Formula	Space group	Theory	Remark	Result
Ir3Pt	P4/mmm	DFT (PBEsol)	-	density of states within about 0.2 eV of the Fermi level 1.012 states/eV per atom; mean Fermi velocity 5.081 10⁵ m/s; Drude plasma energy (mean over directions) 7.986 eV; Drude plasma energy (in the basal plane) 8.352 eV; Drude plasma energy (along c) 7.199 eV; resistivity times mean free path, ρλ (mean over directions) 4.768 10⁻¹⁶ Ω m²
ClLaO₃Se	No. 11	HISS	without LO-TO splitting	highest zone-center phonon 923 cm⁻¹